compound; symmetry; case; functional; result
orthorhombic CuPt₃O₄; No. 53; temperature: 300; r²SCAN+rVV10; "four-phonon scattering fraction for heat-carrying modes at 300 K from the Boltzmann transport equation with r2SCAN 10.3 %; phonon mean-free-path at a normalised accumulated thermal conductivity of 0.5 at 300 K (Peierls–Boltzmann equation, r²SCAN) 207.4 nm"
monoclinic Fe₂Cr₃O₁₂; No. 14; temperature: 300; r2SCAN; "four-phonon scattering fraction for heat-carrying modes at 300 K from the Boltzmann transport equation with r2SCAN 39.0 %; phonon mean-free-path at a normalised accumulated thermal conductivity of 0.5 at 300 K (Peierls–Boltzmann equation, r²SCAN) 2.4 nm"
orthorhombic Ba₁₁InSb₂As₇; No. 45; temperature: 300; r²SCAN+rVV10; "four-phonon scattering fraction for heat-carrying modes at 300 K from the Boltzmann transport equation with r2SCAN 23.0 %; phonon mean-free-path at a normalised accumulated thermal conductivity of 0.5 at 300 K (Peierls–Boltzmann equation, r²SCAN) 11.8 nm"
cubic Gd₂Si₂O₇; No. 227; temperature: 300; r2SCAN; "four-phonon scattering fraction for heat-carrying modes at 300 K from the Boltzmann transport equation with r2SCAN 9.3 %; phonon mean-free-path at a normalised accumulated thermal conductivity of 0.5 at 300 K (Peierls–Boltzmann equation, r²SCAN) 20.9 nm"
CsAuAl2Te4; C2/c; temperature: 300; r2SCAN; "four-phonon scattering fraction for heat-carrying modes at 300 K from the Boltzmann transport equation with r2SCAN 14.7 %; phonon mean-free-path at a normalised accumulated thermal conductivity of 0.5 at 300 K (Peierls–Boltzmann equation, r²SCAN) 1.4 nm"
tetragonal Gd₂O₂Te; No. 139; temperature: 300; r2SCAN; "four-phonon scattering fraction for heat-carrying modes at 300 K from the Boltzmann transport equation with r2SCAN 10.2 %; phonon mean-free-path at a normalised accumulated thermal conductivity of 0.5 at 300 K (Peierls–Boltzmann equation, r²SCAN) 6.4 nm"
delafossite CuScO₂; No. 166; temperature: 300; r2SCAN; "four-phonon scattering fraction for heat-carrying modes at 300 K from the Boltzmann transport equation with r2SCAN 17.4 %; phonon mean-free-path at a normalised accumulated thermal conductivity of 0.5 at 300 K (Peierls–Boltzmann equation, r²SCAN) 76.2 nm; r2SCAN isotope effect P = (κ_pure − κ_nat)/κ_nat on the lattice thermal conductivity at 300 K 2.1 %"
Gd2O3; R-3c; temperature: 300; r2SCAN; "four-phonon scattering fraction for heat-carrying modes at 300 K from the Boltzmann transport equation with r2SCAN 3.8 %; phonon mean-free-path at a normalised accumulated thermal conductivity of 0.5 at 300 K (Peierls–Boltzmann equation, r²SCAN) 99.2 nm"
MgBeMn2Ga4Mo3O16; P3m1; temperature: 300; r2SCAN; "four-phonon scattering fraction for heat-carrying modes at 300 K from the Boltzmann transport equation with r2SCAN 3.8 %; phonon mean-free-path at a normalised accumulated thermal conductivity of 0.5 at 300 K (Peierls–Boltzmann equation, r²SCAN) 107.6 nm"
monoclinic BS; No. 12; temperature: 300; r²SCAN+rVV10; "four-phonon scattering fraction for heat-carrying modes at 300 K from the Boltzmann transport equation with r2SCAN 1.7 %; phonon mean-free-path at a normalised accumulated thermal conductivity of 0.5 at 300 K (Peierls–Boltzmann equation, r²SCAN) 221.6 nm"
monoclinic Cs₂Cr₃Te₄; No. 15; temperature: 300; r2SCAN; "four-phonon scattering fraction for heat-carrying modes at 300 K from the Boltzmann transport equation with r2SCAN 19.2 %; phonon mean-free-path at a normalised accumulated thermal conductivity of 0.5 at 300 K (Peierls–Boltzmann equation, r²SCAN) 8.5 nm"
MnGe2O6; P42/mnm; temperature: 300, grain: 20; r2SCAN; "four-phonon scattering fraction for heat-carrying modes at 300 K from the Boltzmann transport equation with r2SCAN 2.6 %; phonon mean-free-path at a normalised accumulated thermal conductivity of 0.5 at 300 K (Peierls–Boltzmann equation, r²SCAN) 88.0 nm"
Sr6La2Al4O15; Cc; temperature: 300; r2SCAN; "four-phonon scattering fraction for heat-carrying modes at 300 K from the Boltzmann transport equation with r2SCAN 15.5 %; phonon mean-free-path at a normalised accumulated thermal conductivity of 0.5 at 300 K (Peierls–Boltzmann equation, r²SCAN) 8.4 nm"
orthorhombic Ag₂Ti₂O₂(AsO₄)(PO₄); No. 33; temperature: 300; r²SCAN+rVV10; "four-phonon scattering fraction for heat-carrying modes at 300 K from the Boltzmann transport equation with r2SCAN 14.7 %; phonon mean-free-path at a normalised accumulated thermal conductivity of 0.5 at 300 K (Peierls–Boltzmann equation, r²SCAN) 1.0 nm"
Gd2MgSiO6; P21/c; temperature: 300; r2SCAN; "four-phonon scattering fraction for heat-carrying modes at 300 K from the Boltzmann transport equation with r2SCAN 3.9 %; phonon mean-free-path at a normalised accumulated thermal conductivity of 0.5 at 300 K (Peierls–Boltzmann equation, r²SCAN) 91.0 nm"
orthorhombic MgMnB₂₄C₄; No. 44; temperature: 300; r2SCAN; "four-phonon scattering fraction for heat-carrying modes at 300 K from the Boltzmann transport equation with r2SCAN 5.5 %; phonon mean-free-path at a normalised accumulated thermal conductivity of 0.5 at 300 K (Peierls–Boltzmann equation, r²SCAN) 36.6 nm"
monoclinic CrWO₄; No. 12; temperature: 300; r2SCAN; "four-phonon scattering fraction for heat-carrying modes at 300 K from the Boltzmann transport equation with r2SCAN 2.7 %; phonon mean-free-path at a normalised accumulated thermal conductivity of 0.5 at 300 K (Peierls–Boltzmann equation, r²SCAN) 78.2 nm"
orthorhombic InGe₂As; No. 25; temperature: 300; r²SCAN+rVV10; "four-phonon scattering fraction for heat-carrying modes at 300 K from the Boltzmann transport equation with r2SCAN 11.7 %; phonon mean-free-path at a normalised accumulated thermal conductivity of 0.5 at 300 K (Peierls–Boltzmann equation, r²SCAN) 226.7 nm; increase in lattice thermal conductivity on isotopic purification at 300 K (dispersion-corrected r2SCAN) 2.3 %"
tetragonal CoMnSe₂; No. 122; temperature: 300; r2SCAN; "four-phonon scattering fraction for heat-carrying modes at 300 K from the Boltzmann transport equation with r2SCAN 17.6 %; phonon mean-free-path at a normalised accumulated thermal conductivity of 0.5 at 300 K (Peierls–Boltzmann equation, r²SCAN) 148.2 nm"
monoclinic BaSrB₁₂O₈N₈; No. 5; temperature: 300; r2SCAN; "four-phonon scattering fraction for heat-carrying modes at 300 K from the Boltzmann transport equation with r2SCAN 20.3 %; phonon mean-free-path at a normalised accumulated thermal conductivity of 0.5 at 300 K (Peierls–Boltzmann equation, r²SCAN) 9.1 nm"
orthorhombic RbTlMn₃Te₄; No. 55; temperature: 300; r²SCAN+rVV10; "four-phonon scattering fraction for heat-carrying modes at 300 K from the Boltzmann transport equation with r2SCAN 24.6 %; phonon mean-free-path at a normalised accumulated thermal conductivity of 0.5 at 300 K (Peierls–Boltzmann equation, r²SCAN) 2.1 nm"
CdMn5Al4As4Se6; R3m; temperature: 300; r2SCAN; "four-phonon scattering fraction for heat-carrying modes at 300 K from the Boltzmann transport equation with r2SCAN 21.9 %; phonon mean-free-path at a normalised accumulated thermal conductivity of 0.5 at 300 K (Peierls–Boltzmann equation, r²SCAN) 44.3 nm"
orthorhombic Rb₂Mn₃Te₄; No. 72; temperature: 300; r²SCAN+rVV10; "four-phonon scattering fraction for heat-carrying modes at 300 K from the Boltzmann transport equation with r2SCAN 15.0 %; phonon mean-free-path at a normalised accumulated thermal conductivity of 0.5 at 300 K (Peierls–Boltzmann equation, r²SCAN) 14.5 nm"
TlMoBr4; P21/c; temperature: 300; r2SCAN; "four-phonon scattering fraction for heat-carrying modes at 300 K from the Boltzmann transport equation with r2SCAN 24.6 %; phonon mean-free-path at a normalised accumulated thermal conductivity of 0.5 at 300 K (Peierls–Boltzmann equation, r²SCAN) 1.8 nm"